Computed values

| compound | symmetry | theory | V/N [A^3/atom] |
|---|---|---|---|
| Zr2Al3C4 | P63/mmc | PET-OMAD-S (machine-learned potential) | 11.9 |